Computed values

According to detailed balance with unit sticking on optB88-vdW//rev-vdW-DF2, SiH2I2/Cu(111) (remark: the same calculation in rev-vdW-DF2 missed its lab check on binding energies; an adsorbate has partly split; some starts fell apart, so it may be short-lived) has a desorption rate constant at 200 °C, log10(k/s⁻¹) of -4.9, a desorption rate constant at 300 °C, log10(k/s⁻¹) of -1.2 and a desorption rate constant at 400 °C, log10(k/s⁻¹) of 1.3. According to detailed balance with unit sticking on RPBE//rev-vdW-DF2, SiO on Ni-terminated δ-Ni2Si(100), axes b < a < c (remark: the same calculation in rev-vdW-DF2 missed its lab check on binding energies) has a desorption rate constant at 200 °C, log10(k/s⁻¹) of -2.3, a desorption rate constant at 300 °C, log10(k/s⁻¹) of 0.9 and a desorption rate constant at 400 °C, log10(k/s⁻¹) of 3.2. At the detailed balance with unit sticking on optB88-vdW//rev-vdW-DF2 level, cyclo[C(CHCH2)CHCHCHCHCH] adsorbed on Mo(321) (remark: the same calculation in rev-vdW-DF2 missed its lab check on binding energies) shows a desorption rate constant at 200 °C, log10(k/s⁻¹) of -19.6, a desorption rate constant at 300 °C, log10(k/s⁻¹) of -12.8 and a desorption rate constant at 400 °C, log10(k/s⁻¹) of -8.0. At the detailed balance with unit sticking on RPBE//rev-vdW-DF2 level, Al(N(CH3)2)I2 adsorbed on Al-terminated θ-CuAl2(001) (remark: the same calculation in rev-vdW-DF2 missed its lab check on binding energies) shows a desorption rate constant at 200 °C, log10(k/s⁻¹) of 7.3, a desorption rate constant at 300 °C, log10(k/s⁻¹) of 9.2 and a desorption rate constant at 400 °C, log10(k/s⁻¹) of 10.6. At the detailed balance with unit sticking on optB88-vdW//rev-vdW-DF2 level, Si-terminated HfSi(210) (lattice constants b < c < a) with adsorbed SiHCl3 (remark: the same calculation in rev-vdW-DF2 missed its lab check on binding energies; some starts fell apart, so it may be short-lived) shows a desorption rate constant at 200 °C, log10(k/s⁻¹) of -0.9, a desorption rate constant at 300 °C, log10(k/s⁻¹) of 2.1 and a desorption rate constant at 400 °C, log10(k/s⁻¹) of 4.2. At the detailed balance with unit sticking on r2SCAN+rVV10//rev-vdW-DF2 level, SiCl3F on Si-terminated NiSi2(111) (remark: the same calculation in rev-vdW-DF2 missed its lab check on binding energies) shows a desorption rate constant at 200 °C, log10(k/s⁻¹) of 12.4, a desorption rate constant at 300 °C, log10(k/s⁻¹) of 12.9 and a desorption rate constant at 400 °C, log10(k/s⁻¹) of 13.3. According to detailed balance with unit sticking on r2SCAN+rVV10//rev-vdW-DF2, C2H4 adsorbate on the silicon-terminated (112) face of tetragonal-phase MoSi2 (remark: the same calculation in rev-vdW-DF2 missed its lab check on binding energies) has a desorption rate constant at 200 °C, log10(k/s⁻¹) of 1.6, a desorption rate constant at 300 °C, log10(k/s⁻¹) of 4.3 and a desorption rate constant at 400 °C, log10(k/s⁻¹) of 6.1. At the detailed balance with unit sticking on r2SCAN+rVV10//rev-vdW-DF2 level, CH3CCN(CH3)CH3 adsorbed on Al/Ni-terminated NiAl(110) (remark: the same calculation in rev-vdW-DF2 missed its lab check on binding energies) shows a desorption rate constant at 200 °C, log10(k/s⁻¹) of -6.7, a desorption rate constant at 300 °C, log10(k/s⁻¹) of -2.1 and a desorption rate constant at 400 °C, log10(k/s⁻¹) of 1.1. At the detailed balance with unit sticking on optB88-vdW//rev-vdW-DF2 level, SiHF3* on Si-terminated PtSi(011) (setting with b < a < c) (remark: the same calculation in rev-vdW-DF2 missed its lab check on binding energies) shows a desorption rate constant at 200 °C, log10(k/s⁻¹) of 12.5, a desorption rate constant at 300 °C, log10(k/s⁻¹) of 12.8 and a desorption rate constant at 400 °C, log10(k/s⁻¹) of 13.0. At the detailed balance with unit sticking on RPBE//rev-vdW-DF2 level, CH3NH2* on TiSi2(131) (C54 phase, Si/Ti termination, cell with a < b < c) (remark: the same calculation in rev-vdW-DF2 missed its lab check on binding energies) shows a desorption rate constant at 200 °C, log10(k/s⁻¹) of 6.0, a desorption rate constant at 300 °C, log10(k/s⁻¹) of 7.7 and a desorption rate constant at 400 °C, log10(k/s⁻¹) of 8.9. At the detailed balance with unit sticking on optB88-vdW//rev-vdW-DF2 level, CH3CHCH2 adsorbed on Al-terminated RuAl(100) (remark: the same calculation in rev-vdW-DF2 missed its lab check on binding energies) shows a desorption rate constant at 200 °C, log10(k/s⁻¹) of 7.3, a desorption rate constant at 300 °C, log10(k/s⁻¹) of 9.0 and a desorption rate constant at 400 °C, log10(k/s⁻¹) of 10.2. According to detailed balance with unit sticking on RPBE//rev-vdW-DF2, Si-terminated TiSi(210) (lattice constants b < c < a) with adsorbed HCN (remark: the same calculation in rev-vdW-DF2 missed its lab check on binding energies) has a desorption rate constant at 200 °C, log10(k/s⁻¹) of 7.5, a desorption rate constant at 300 °C, log10(k/s⁻¹) of 9.2 and a desorption rate constant at 400 °C, log10(k/s⁻¹) of 10.4.